[DFT-LDA] Cs₂SnZn₂Te₄(010) surface (No. 12), t_film = 9.0 Å (remark: doubtful: it includes the strain energy of another functional's geometry): specific surface energy = 0.3 J m⁻²
[SevenNet-l3i5 (machine-learned potential)] Mg₂LaPt₂(100) surface (No. 139), t_film = 10.2 Å: specific surface energy = 0.8 J m⁻²
[GGA-PBEsol] Pd₂AgCuIn(112̄0) surface (No. 160), t_film = 7.2 Å: specific surface energy = 1.1 J m⁻²
[GGA-PBEsol] La3CSb (P63/mmc), (10-10) surface, 6.0 Å film: specific surface energy = 0.7 J m⁻²
[r2SCAN+SOC] ordered In₀.₅Ga₀.₅Sb(110) surface (No. 31), t_film = 8.7 Å (remark: doubtful: it includes the strain energy of another functional's geometry): specific surface energy = 0.6 J m⁻²
[PET-OMat-S (machine-learned potential)] Ga₂AlAsTe₃(010) surface (No. 8), t_film = 6.1 Å: specific surface energy = 0.3 J m⁻²
[GGA-PBEsol] NbMo2Al8 (C2/m), (100) surface, 9.1 Å film: specific surface energy = 2.3 J m⁻²
[HSE] geikielite (MgTiO3) (R-3), (10-11) surface, 16.7 Å film: specific surface energy = 1.4 J m⁻²
[r2SCAN+D3(BJ)-ATM] Mg2ZnN2 (C2/m), (100) surface, 9.3 Å film: specific surface energy = 1.4 J m⁻²
[r²SCAN] Ag₂PbBr₄(110) surface (No. 12), t_film = 12.7 Å: specific surface energy = 0.2 J m⁻²
[r2SCAN+D3(BJ)-ATM] Nb₇Mo(100) surface (No. 139), t_film = 6.9 Å: specific surface energy = 2.6 J m⁻²
[r²SCAN] ScAgTe₂(112̄0) surface (No. 160), t_film = 8.4 Å: specific surface energy = 0.4 J m⁻²
[HSE] Zr₃NO(0001) surface (No. 148), t_film = 15.6 Å (remark: doubtful: it includes the strain energy of another functional's geometry): specific surface energy = 1.8 J m⁻²
[GGA-PBEsol] BaPt(112̄0) surface (No. 194), t_film = 5.0 Å: specific surface energy = 0.6 J m⁻²
[DFT-LDA] Cs₂PbBr₄(100) surface (No. 12), t_film = 18.7 Å (remark: doubtful: it includes the strain energy of another functional's geometry): specific surface energy = 0.2 J m⁻²
[r²SCAN] Ag4Al7 (C2/m), (100) surface, 9.1 Å film: specific surface energy = 0.9 J m⁻²
[r²SCAN] cesium peroxide(110) surface (No. 64), t_film = 15.9 Å: specific surface energy = 0.2 J m⁻²
[PET-MAD-S 1.6 (machine-learned potential)] Th₂Pd₂In(100) surface (No. 127), t_film = 3.9 Å: specific surface energy = 1.5 J m⁻²
[DFT-LDA] Zr₃C₂(112̄0) surface (No. 166), t_film = 6.6 Å (remark: doubtful: it includes the strain energy of another functional's geometry): specific surface energy = 2.9 J m⁻²
[r2SCAN+rVV10] ScTeSe(010) surface (No. 63), t_film = 21.7 Å: specific surface energy = 0.7 J m⁻²
[GGA-PBEsol] TmPt3 (Pm-3m), (111) surface, 4.7 Å film: specific surface energy = 1.6 J m⁻²
[HSE12] ordered Sc₀.₇₅In₀.₂₅N(001) surface (No. 59), t_film = 12.7 Å (remark: doubtful: it includes the strain energy of another functional's geometry): specific surface energy = 2.0 J m⁻²
[r2SCAN-L] Sc₃Ru₂Ir(110) surface (No. 123), t_film = 9.0 Å (remark: doubtful: it includes the strain energy of another functional's geometry): specific surface energy = 1.9 J m⁻²
[PET-OMAD-S (machine-learned potential)] Hf₂Nb₃C₂N₃(100) surface (No. 12), t_film = 9.2 Å: specific surface energy = 3.8 J m⁻²
[PET-MAD-S 1.6 (machine-learned potential)] Ti₅As₂S(100) surface (No. 55), t_film = 10.2 Å: specific surface energy = 2.1 J m⁻²
[EAM (force field)] Fe2PtPd (P4/mmm), (110) surface, 5.7 Å film: specific surface energy = 2.2 J m⁻²
[DFT-LDA] Ag2MnCr2S6 (C2/m), (010) surface, 5.1 Å film (remark: doubtful: it includes the strain energy of another functional's geometry): specific surface energy = 0.8 J m⁻²
[AM05] FePtCu(100) surface (No. 44), t_film = 6.7 Å (remark: doubtful: it includes the strain energy of another functional's geometry): specific surface energy = 2.6 J m⁻²
[r2SCAN+SOC] Ca3Mg4La (P4/mmm), (110) surface, 13.8 Å film (remark: doubtful: it includes the strain energy of another functional's geometry): specific surface energy = 0.7 J m⁻²
[PET-OMat-S+D3(BJ) (machine-learned potential)] ordered Mg₀.₅Hg₀.₂₅Zn₀.₂₅S(100) surface (No. 121), t_film = 8.5 Å: specific surface energy = 1.1 J m⁻²
[PET-MAD-S 1.6 (machine-learned potential)] Li₂BaAs₂(100) surface (No. 139), t_film = 13.5 Å: specific surface energy = 0.9 J m⁻²
[BEEF-vdW] Sc₄NS(010) surface (No. 12), t_film = 8.4 Å (remark: doubtful: it includes the strain energy of another functional's geometry): specific surface energy = 1.4 J m⁻²